Calculated properties

Calculations on Ru (Fm-3m) (in compression along [111], other stresses relaxed) with DFT (r2SCAN) (remark: not checked against measurements; in r2SCAN an instability sets in before the peak) yield an ideal strength in compression (first peak of true stress vs. strain) of 97.7 GPa, a compressive engineering strain at peak stress of 14 % and an ideal strength normalized by Young's modulus of 0.160.